Calculated properties

With optB88-vdW, we obtain for Al₄In₄P₆SbAs (Cm) (remark: doubtful: it includes the strain energy of another functional's geometry) an excess enthalpy over a mechanical mixture of R3m In₂Al₂P₃Sb and R3m In₂Al₂P₃As of 2.116 meV atom⁻¹.